Simulation summary

Within optB88-vdW//rev-vdW-DF2, H atom on the mixed Co/Si-terminated CoSi(100) surface bearing 6.8 CH₃/nm² (1.17 nm² surface supercell) (remark: the same calculation in rev-vdW-DF2 missed its lab check on clean surfaces) is found to have a formation energy referenced to gas-phase H₂ of -0.21 eV and an adsorption energy difference from the bare surface (positive if weaker) of -0.01 eV.

Within HISS, Si_Hf point defect close to the interface of amorphous HfO₂ on amorphous In₃GaZn₂O₈ (1.5 Å into the amorphous HfO2 from interface 1, at a site bonded to 6 O, Fermi level at the VBM of amorphous In3GaZn2O8, against Si and hcp Hf) (remark: one site in one model; a hybrid's energy for a metal is a doubtful reference; not checked against measurements) is found to have a formation energy, charge state 0 of 3.99 eV.

Within HISS, O_i near the interfaces of Hf₀.₅Zr₀.₅O₂ with a SiO₂ interlayer on Si(001) (1.5 Å into the amorphous SiO2 from interface 3, the second interface of SiO2 with Hf0.5Zr0.5O2, bonded to 1 O + 1 Si at charge 0, bonded to 2 Si at charge -2, Fermi level at the VBM of Si, against O2 molecules) (remark: one site in one model; not checked against measurements) is found to have a formation energy, charge state 0 of 0.97 eV.

Within rev-vdW-DF2, NH₂NH* on C₆H₆-precovered Mo(110), 1.1 C₆H₆ nm⁻² (1.75 nm² surface supercell) (remark: this method missed its lab check on clean surfaces) is found to have a formation energy ΔEf with respect to gaseous NH₃ and H₂ of -0.28 eV.

V_Ga near the interface of SiO₂ on polar Al₀.₂₅Ga₀.₇₅N surfaces (0.8 Å into the Al0.25Ga0.75N from interface 1, the metal face, (0001), of Al0.25Ga0.75N against SiO2, at a site bonded to 3 N + 1 O, Fermi level at the VBM of Al0.25Ga0.75N, against α-Ga) was studied in r2SCAN meta-GGA (remark: one site in one model; includes a wider rearrangement of the stack; not converged with the cell's size; not checked against measurements), where its formation energy, charge state -1 equals 8.05 eV and its formation energy, charge state -3 equals 11.63 eV.

an interstitial H defect in the near-interface region of an amorphous HfO₂/monolayer WSe₂ stack (0.4 Å into the monolayer WSe2 from interface 2, bonded to 1 O at charge +1, bonded to 2 Hf at charge -1, Fermi level at the VBM of monolayer WSe2, against H2 molecules) was studied in r²SCAN+rVV10 (remark: one site in one model; not checked against measurements), where its formation energy, charge state +1 equals -1.20 eV and its formation energy, charge state 0 equals 1.92 eV.

atomic H adsorbed on Si-terminated CoSi2(111) precovered with 3.4 (EtCp) per nm² (1.49 nm² cell) was studied in rev-vdW-DF2 (remark: this method missed its lab check on clean surfaces; the layer has a lower arrangement that the search missed), where its formation energy referenced to gas-phase H₂ equals -0.51 eV.

Within optB88-vdW//rev-vdW-DF2, SiHCl₂ adsorbate on RuSi(110) in the CsCl structure, terminated by both Ru and Si, carrying 14.4 preadsorbed Si per nm² (0.97 nm² surface supercell) (remark: the same calculation in rev-vdW-DF2 missed its lab check on clean surfaces) is found to have a formation energy relative to HCl(g), SiH₄(g) and H₂(g) of -2.40 eV and an adsorption energy difference from the bare surface (positive if weaker) of 0.66 eV.

Within HSE06 hybrid DFT, N_O point defect close to the interface of amorphous HfO₂ on amorphous SiO₂ (0.7 Å into the amorphous HfO2 from interface 1, at a site bonded to 1 Hf + 1 Si, Fermi level at the VBM of amorphous HfO2, against N2 molecules and O2 molecules) (remark: one site in one model; not converged with the cell's size; not checked against measurements) is found to have a formation energy, charge state +3 of 3.23 eV and a formation energy, charge state +2 of 2.81 eV.

Within optB88-vdW//rev-vdW-DF2, AlH(hfac) adsorbed on Al/Cu-terminated θ-CuAl2(101) (hfac: hexafluoroacetylacetonate) (remark: the same calculation in rev-vdW-DF2 missed its lab check) is found to have a formation energy with Al(s), H₂O(g), CH₄(g), HF(g) and H₂(g) as reference species of 6.05 eV.

fluorine interstitial near the heterointerface of an amorphous Al₂O₃ film on amorphous InGaZn₄O₇ (located 0.1 Å inside the amorphous Al₂O₃ layer from interface 1, coordinated by 1 Al + 1 Zn at charge +1 and by 2 Al at charge -1, Fermi level set to the amorphous InGaZn₄O₇ VBM, chemical potential from the F₂ molecule) was studied in HISS (remark: one site in one model; includes a wider rearrangement of the stack; the defect moves or rebonds away from this site; not converged with the cell's size; not checked against measurements), where its formation energy, charge state +1 equals -2.48 eV, its formation energy, charge state 0 equals -1.02 eV and its formation energy, charge state -1 equals 0.03 eV.

CHC adsorbed on Rh(111) already carrying 6.0 N adatoms per square nanometre (1.01 nm² surface supercell) was studied in r²SCAN+rVV10//rev-vdW-DF2 (remark: the same calculation in rev-vdW-DF2 missed its lab check on clean surfaces; the layer has a lower arrangement that the search missed; the slab's lower magnetic state isn't used), where its formation energy ΔEf with respect to gaseous CH₄ and H₂ equals 3.46 eV and its adsorption energy difference from the bare surface (positive if weaker) equals 0.89 eV.

AlH(iPr-amd) adsorbed on Al-terminated Ni2Al3(10-11) (iPr-amd: N,N'-diisopropylacetamidinate) was studied in RPBE//rev-vdW-DF2 (remark: the same calculation in rev-vdW-DF2 missed its lab check), where its energy of formation from Al(s), CH₄(g), NH₃(g) and H₂(g) equals 7.59 eV.

interstitial Si near the interface of Si4O5N2 on Si(001) (1.6 Å into the Si from interface 1, bonded to 1 N + 1 O + 1 Si at charge +2, bonded to 2 Si at charge -1, Fermi level at the VBM of Si, against Si) was studied in r2SCAN meta-GGA (remark: one site in one model; its depth differs with its charge; not checked against measurements), where its formation energy, charge state +2 equals 2.78 eV and its formation energy, charge state -1 equals 3.64 eV.

near-interface O interstitial in HfO₂/Si(001) (0.9 Å into the amorphous HfO2 from interface 2, the lower (001) face of Si against HfO2, bonded to 1 Hf + 1 Si at charge 0, bonded to 1 Hf + 1 Si at charge -2, Fermi level at the VBM of Si, against O2 molecules) was studied in HSE06 hybrid DFT (remark: one site in one model; its rebonding leaves an atom further out short of a bond; not checked against measurements), where its formation energy, charge state -1 equals -0.38 eV.

Within optB88-vdW//rev-vdW-DF2, Hf(HN(CH3)2)(N(CH3)2)Cp(NH) adsorbed on Hf/N-terminated HfN(100) (remark: the same calculation in rev-vdW-DF2 missed its lab check; some starts fell apart, so it may be short-lived) is found to have an energy of formation from Hf(s), CH₄(g), NH₃(g) and H₂(g) of 4.18 eV.